Computed values

Task: estimate the LAK on r2SCAN geometries result for a Zn atom (bonded to 4 O; 2.63 Å from the defect) at an O vacancy (charge +2; the missing O was bonded to 2 In, 1 Ga and 1 Zn; nearest metals Ga at 2.1 Å, In at 2.4 Å, Zn at 2.6 Å, In at 2.8 Å and Zn at 3.2 Å) in a-InGaZnO4 (remark: such values missed their lab check; a learned potential made the glass; includes a lasting rearrangement of the glass).
Answer: C_Q(⁶⁷Zn) 29.3 MHz